Calculated properties

The reaction Ru(tmm)(CO)3 → Ru(tmm)(CO)2* + CO (Ru(tmm)(CO)3 = tricarbonyl(trimethylenemethane)ruthenium) at a full inhibitor layer of (dimethylamino)trimethylsilane (bound by SiMe3(NMe2) + H* → SiC3H9* + C2H7N; 2.7 per nm²), less one molecule per cell, on a-Al2O3 slab with 7.2 surface OH per nm² (1.11 nm² surface unit cell) was studied in r2SCAN+rVV10 (remark: one patch of a glass that a learned potential made; the slab has a lower form), where its Bader partial charge on the reacting O atom in the transition-state structure equals -1.37 e, its Bader partial charge on the reacting Ru atom in the transition-state structure equals 0.87 e and its Bader partial charge on the reacting C atom in the transition-state structure equals 1.18 e.